HSE06 run on hexagonal wurtzite AlN having Zn on 6.25% of its cation sites and compensating vacancies on 2.08% of its N sites, no applied stress, one SQS realization with cell contents Al45Zn3N47, uniformly poled (one domain) (remark: not checked against measurements) finished: second-order elastic constant C11 = 373 GPa, second-order elastic constant C12 = 135 GPa, second-order elastic constant C13 = 107 GPa, second-order elastic constant C33 = 349 GPa, second-order elastic constant C44 = 111 GPa
RPBE on rescaled r2SCAN geometries run on Al3Ru2 in I4/mmm, N at a vacancy trap on the Al sublattice, minimum-energy V_Al site, local environment of N: 1 Al, 4 Ru (remark: not checked against measurements) finished: interstitial N–vacancy binding energy without zero-point correction (positive = attractive) = 0.70 eV, energy released when the vacancy captures an interstitial N atom (positive if exothermic, with r²SCAN zero-point correction) = 0.72 eV
LAK on r2SCAN geometries run on a-GaZnO (Ga:Zn = 1:1), H atom (neighbours Ga at 1.62 Å (which has 3 O), Zn at 1.93 Å (3 O); nearest O at 2.77 and 2.92 Å) at an O vacancy holding one H (charge 0; as H on metal; the missing O was bonded to 2 Ga and 1 Zn; nearest metals Zn at 1.8 Å, Ga at 1.9 Å, Ga at 2.1 Å, Zn at 3.4 Å and Ga at 3.5 Å) (remark: a learned potential made the glass; this form is never the stable one in HSE06) finished: l = 0 component of the spin population in the atom's PAW augmentation sphere = 0.016 electrons
r2SCAN+SOC run on AlScAu2 in Fm-3m, r2SCAN-optimized geometry finished: ballistic-limit conductance per cross-sectional area, current crossing the (001) plane = 0.657 ×10¹⁵ S/m², ballistic-limit conductance per cross-sectional area, current crossing the (110) plane = 0.689 ×10¹⁵ S/m², ballistic-limit conductance per cross-sectional area, current crossing the (111) plane = 0.733 ×10¹⁵ S/m²
scalar-relativistic ωB97M-V run on an isolated pair of neutral F and Zn atoms, lowest electronic state found, head-on collision, by centre-of-mass energy (remark: not checked against measurements) finished: classical turning point at 1000 eV = 0.4032 Å, classical turning point at 3000 eV = 0.2608 Å
PBEsol run on Al0.67Sc0.33N with 8.33% cation-site La doping in the layered-hexagonal (h-BN-type) phase, layers held planar, epitaxially strained to the (0001) plane of the wurtzite phase at +2% biaxial strain, single Al28Sc16La4N48 SQS (remark: not checked against measurements) finished: energy relative to the wz film = 155.2 meV per formula unit
transition-state theory on r2SCAN+rVV10 run on methylated amorphous SiO2 (a model of SiOCH), with 2.8 Si-CH3 and 1.4 OH per nm², reaction Mo(MeCp)(CO)2(NO) → Mo(MeCp)(CO)(NO)* + CO (Mo(MeCp)(CO)2(NO) = dicarbonyl(methylcyclopentadienyl)(nitrosyl)molybdenum), 1.45 nm² cell, gas at 10 Pa (remark: this method missed its lab check on sticking probabilities; from a constrained structure, not a true saddle; one patch of a glass that a learned potential made; the slab may have a lower form; with estimated vibrations) finished: log10 of the forward prefactor in s⁻¹ at 250 °C, with the adsorbed state as the initial state = 12.5, common logarithm of the forward reaction rate coefficient (per second, from the adsorbed state) at 250 °C = -4.2
PBE0-D3(BJ)/SMD//B3LYP-D4 with no outer waters run on the aqueous equilibrium [TeO(HO2)2(OH)3]⁻ + H2O2 ⇌ [TeO(HO2)3(OH)2]⁻ + H2O, ligand, in any protonation state: peroxide (remark: not checked against measurements, and ωB97M-V/SMD's mean absolute error on binding constants is 8.1 log units) finished: decimal logarithm of the equilibrium constant K at 25 °C = -2.8
r²SCAN run on a-InGaO (In:Ga = 2:1), In atom (bonded to 5 O and 1 H; to 6 O without the defect; 1.96 Å from the defect) at an O vacancy holding two H (charge +2; as one H on metal and a hydroxyl; the missing O was bonded to 3 In and 1 Ga; nearest metals In at 2.1 Å, Ga at 2.1 Å, In at 2.4 Å, In at 2.6 Å and In at 3.3 Å) (remark: not checked against measurements; a learned potential made the glass; without the cell's charged background, about 0.2 eV higher per unit of positive charge; with the core hole its sign may differ) finished: In 1s binding energy shift in the initial-state approximation, relative to the In mean in the pristine film = 0.63 eV, defect-induced initial-state shift in the In 1s binding energy of the same atom = 0.14 eV
HSE06+rVV10 on r2SCAN+rVV10 geometries run on Sb single atom on free-standing 1L h-BN with a four-atom vacancy cluster (one N plus three neighbours) terminated by 6 H, one per rim atom (remark: the same calculation in r2SCAN+rVV10 missed its lab check) finished: −ΔE_ads at the most stable site, relative to the free atom = 0.23 eV, saddle-point energy for passing through, measured from the free-atom limit = 2.27 eV, lowest-energy-site energy with respect to an adatom on the pristine monolayer = -0.06 eV, relative energy of the pass-through transition state (zero: adatom on pristine sheet) = 2.44 eV
BEEF-vdW on rev-vdW-DF2 geometries run on bare anatase TiO2(101), ordered monolayer of the carboxylic acid C13H26O2 (R-COOH → RCOO* + H*, R = dodecyl, H* on a surface anion), 2.58 molecules per nm², 1 per cell (remark: this kind of calculation missed its lab check; such changes were mostly too negative) finished: surface-dipole contribution to the work function change on coating (vacuum-level step, no band bending) = -1.06 eV
HSE06 ΔSCF on r2SCAN+rVV10 geometries run on amorphous HfO2 with 6.7 OH per nm², surface O atom (bonded to Hf, and to Mo of the adsorbate; accepting an H bond from O; level with the adsorbate-free surface's top heavy atom) beside reacted MoOCl4 (split into Cl3MoO (on O) and Cl (on Hf)), coverage 0.84 per nm² (remark: its lab check passed, but had no case like this; one small patch, and a learned potential made the glass; other products may be lower) finished: oxygen 1s ionisation energy referred to the adsorbate-free surface's vacuum level after calibration against a single measured line = 535.48 eV, O 1s binding energy shift relative to the substrate peak = 1.13 eV
r2SCAN+rVV10 run on HF(ads) on TiN(111) with oxygen termination (1 ML, next nitrogen sites) and an H:O ratio of 1:3 in the terminating layer, H being bound to O, non-dissociative adsorption, θ = 1.08 nm⁻² (remark: an idealized termination) finished: shortest hydrogen bond donated by the adsorbate's F-H group, H···O distance = 1.54 Å, largest change in d(F–H) from the free to the adsorbed molecule = 0.050 Å
transition-state theory on r2SCAN+rVV10 run on pristine Mo(110), reaction MoCl5 → MoCl4* + Cl* at a full inhibitor layer of C6H6 (bound by C6H6 → C6H5* + ½ H2; 2.6 per nm²), in-plane cell area 1.54 nm², pressure of the gas 10 Pa (remark: not checked against measurements; an upper limit; other bonds change too; the adsorbed precursor is ionized, so this holds only at about one per cell; the inhibitors move aside, over an unknown barrier; with estimated vibrations) finished: log10 of the net turnover frequency in s⁻¹ at 250 °C, neglecting competing reactions = 4.1, log10 of the net turnover frequency in s⁻¹ at 400 °C, neglecting competing reactions = 4.1, log10 of the net turnover frequency in s⁻¹ at 550 °C, neglecting competing reactions = 4.0
optB88-vdW//rev-vdW-DF2 run on the reaction Ti(CH3)Cl* → TiCl* + CH3* on Al-terminated γ-TiAl(110) (remark: the same calculation in rev-vdW-DF2 missed its lab check) finished: activation barrier relative to the adsorbed reactant = 1.05 eV
LAK on r2SCAN geometries run on amorphous-phase InGaZnO4, O atom (bonded to 2 In and 2 Zn; 3.95 Å from the defect) at interstitial H (charge -1; as a hydroxyl; nearest metals Zn at 2.3 Å, Ga at 2.3 Å, In at 2.6 Å, Ga at 2.7 Å and Ga at 3.2 Å) (remark: such values missed their lab check; a learned potential made the glass; it may ionize in a larger cell; metals trap two of the electrons, and in HSE06 such forms are almost never as stable as charge +1; includes a lasting rearrangement of the glass; the sign means little, as η is near 1) finished: ¹⁷O C_Q = -1.90 MHz
PBE0-D3(BJ) on r2SCAN+rVV10 geometries run on organosilicate glass (SiCOH) with CH3/Si = 1/3 (Si30C10O55H30 model), one H2 molecule, lowest-energy interstitial site of one cell, centre 2.82 Å from the nearest pristine host atom, shortest nonbonded contact H···H 2.76 Å (remark: not checked against measurements; the glass is a bond-switching model) finished: gas insertion energy E_ins (w.r.t. the free gas, negative for binding) = -0.15 eV
HSE06 (partly with r2SCAN force constants) + T-matrix and Boltzmann transport run on monoclinic Ga2O3, P substitutional on O, P off-center from the threefold O site adjoining two tetrahedrally coordinated Ga, charge state +1, at 1×10²⁰ defects cm⁻³, excluding scattering by free carriers (remark: the same calculation in r2SCAN missed its lab check on dopants that give free carriers; the defect's scattering is probably a little low) finished: mode-averaged phonon-defect scattering rate at 1.5 THz with only the interatomic force constants (IFCs) perturbed = 2.3 ns⁻¹, mode-averaged phonon-defect scattering rate at 2 THz with only the interatomic force constants (IFCs) perturbed = 14 ns⁻¹, mode-averaged phonon-defect scattering rate at 3 THz with only the interatomic force constants (IFCs) perturbed = 110 ns⁻¹, mode-averaged phonon-defect scattering rate at 4 THz with only the interatomic force constants (IFCs) perturbed = 120 ns⁻¹, mode-averaged phonon-defect scattering rate at 6 THz with only the interatomic force constants (IFCs) perturbed = 100 ns⁻¹
r2SCAN+rVV10//rev-vdW-DF2 run on the reaction CH2CHCH2* + O* → CH2CCH2* + OH* on Ir(211) (remark: the same calculation in rev-vdW-DF2 missed its lab check; a much lower path may exist) finished: transition-state energy relative to the separately adsorbed reactants = 2.27 eV
optB88-vdW//rev-vdW-DF2 run on CCHCHCCHO/Rh(211) adsorption system (remark: the same calculation in rev-vdW-DF2 missed its lab check) finished: reaction energy to form it from the gases CH4, H2O and H2 = 4.84 eV
r²SCAN run on interfacial B in the Mo(110)/Ti-TiN(111) coincidence interface (Ti-terminated TiN), 0.98 nm² of interface per solute atom, surface cell ratio 14:13, relative rotation 0.8°, residual TiN strain 0.2% / -2.7% (remark: not checked against measurements; an idealized interface, with no sites tried inside the TiN) finished: E_seg,min (from a bulk Mo interstitial site, negative if bound) = -1.94 eV
B3LYP-D4/C-PCM run on the third transition state in the aqueous cleavage of the Si-N bond of Si(NHSiH3)(OSiH3)(OH)-NHSiH3 (a cluster model of silicon oxynitride) by water, 3 further explicit waters, in pure water, associative path; at this point: Si-N breaks finished: Si–N distance to the leaving group = 2.499 Å, modulus of the imaginary frequency ωi = 108 cm-1
ωB97M-V/SMD//B3LYP-D4 run on aqueous cleavage of the Si-F bond of Si(OH)3-F by water (helped by F⁻), 3 extra explicit H2O, [etchant] = 1 M, associative pathway (remark: this method missed its lab check) finished: Gibbs free energy of the reactant complex relative to the separated reactants at 25 °C = 2.7 kJ mol⁻¹, ΔG_TS1 relative to the sum of the isolated reactants (Si–O bond making, T = 25 °C) = 33.3 kJ mol⁻¹, relative Gibbs energy of intermediate 1 (adduct, 25 °C, separated reactants = 0) = 28.5 kJ mol⁻¹, Gibbs free energy change from the separated reactants to the second intermediate, an adduct, at 25 °C = 32.0 kJ mol⁻¹, Gibbs energy of the third activated complex (breaking of the Si-F bond and transfer of H) minus that of the separated reactants at 25 °C = 54.8 kJ mol⁻¹, ΔGPC relative to isolated reactants (T = 25 °C) = 23.3 kJ mol⁻¹
RPBE on r2SCAN geometries run on CuAl2 in I4/mcm, In on Cu's site (remark: not checked against measurements) finished: solution energy of In relative to bulk In and bulk Cu = 1.88 eV
r2SCAN+rVV10 run on polar orthorhombic (Pca21) Hf0.5Zr0.5O2 with Mg on 6.25% of the cation sites and compensating vacancies on 3.12% of the O sites, (111) film, in-plane biaxial strain +2%, a single quasi-random Hf15Zr15Mg2O62 configuration finished: cell volume normalised by the number of cation sites = 34.06 Å^3, average anion off-centering along the polar direction, relative to the fluorite sites = 0.222 Å, mean in-plane stress (tensile positive) = 5.7 GPa
r²SCAN run on HfN in Fm-3m, Pt diffusion by exchange with a vacancy, at a N lattice site with a paired N vacancy, rich limits bounded by the pure elements or by spontaneously forming vacancies, no competing compounds included (remark: this method missed its lab check; diffusion in real samples may be far faster) finished: Hf-rich activation energy for diffusion via equilibrium vacancies = 3.25 eV, N-rich activation energy for diffusion via equilibrium vacancies = 4.13 eV
r²SCAN run on theta-Al2O3 in C2/m, Cl on O's site next to a vacancy of O, in the lowest form on its migration path (remark: not checked against measurements) finished: relaxation volume in charge state +3 with the Fermi level at the valence band maximum = 11.3 Å^3, relaxation volume for q = +3, EF at the CBM = 32.9 Å^3
PBEsol run on in-plane diffusion of Ni in the Σ3 (111)/[1-10] symmetric tilt GB of BCC W (remark: the same calculation in r2SCAN missed its lab check) finished: relative energy of substitutional Ni, referenced to the most stable Ni state there = 0.18 eV, Ni interstitial(cy) energy relative to the Ni ground-state configuration there = 0.00 eV
transition-state theory on rev-vdW-DF2//r2SCAN+rVV10 run on pristine Cu(111), reaction Hf(NMe2)4 → C8H23HfN4* + H* (by C-H scission; Hf(NMe2)4 = tetrakis(dimethylamido)hafnium) at a full inhibitor layer of pyridine (bound by pyridine → C5H4N* + ½ H2; 4.7 per nm²), less one molecule per cell,, in-plane cell area 1.48 nm², pressure of the gas 10 Pa (remark: not checked against measurements; a product has no bond to the surface, and might desorb; from a constrained structure, not a true saddle; with estimated vibrations) finished: base-10 logarithm of the reverse rate coefficient in s⁻¹ at 250 °C = 11.8
ωB97M-V//r2SCAN+rVV10 with a CCSD(T) cluster correction run on H-covered Si(001)-2×1 with rebonded SB steps, reaction GeH2(g) + H* → GeH3* (insertion in a surface bond) at a surface Si atom that is rebonded to a step, 4.73 nm² slab cell (remark: not checked against measurements) finished: energy of adsorption before reaction, with negative values for bound states = -0.86 eV, overall reaction energy, from the separated reactants to the product = -2.09 eV
B3LYP-D4/C-PCM with no outer waters run on [Ga(NH3)5(H2O)]3+ cation in aqueous media, six-coordinate octahedral, total spin 0 finished: r(O–H) for the most positive H = 0.972 Å, ZPVE = 578.0 kJ mol⁻¹, number of atoms directly bonded to the gallium atom = 6
ωB97M-V/SMD//B3LYP-D4 with 12 explicit outer waters and a learned potential's vibrations run on aqueous conversion of [In(C3H4N2)2(H2O)4]³⁺ (octahedral, singlet, ligand bound by 2 ring N, protonated at ring N ×2) to [In(C3H4N2)2(H2O)5]³⁺ (pentagonal bipyramidal, singlet, ligand bound by 2 ring N, protonated at ring N ×2), balanced by liquid water; ligand, in any protonation state: imidazole (remark: not checked against measurements; unsure by about 10 kJ/mol) finished: standard Gibbs free energy change at 25 °C = 31.0 kJ mol⁻¹